| formula | theory | Cr-L bond length (L bound through F) [angstrom] | partial charge on the central Cr from IAO population analysis [e] | Bader partial charge on the Cr centre [e] |
|---|---|---|---|---|
| gaseous CrF2 | PBE0-D3(BJ) | 1.765 | 1.25 | 1.42 |